Computed values

Crystal  Case  Method  Closest approach between any gallium atom and any indium atom in the cell [angstrom]  Minimum In–In pair separation r_min attained in the simulation box [angstrom]
As2GaIn  knocked-on indium atom, CuAu-ordered ZB, knock-on atom with 4 As neighbours, 144-atom box at 0 K, near-[001] recoil (≈3° off), 50° off the nearest bond, undeflected path passing 2.0 Å from the As atom 1.7 Å ahead, single 18.8 eV recoil run  r2SCAN molecular dynamics  2.90  2.23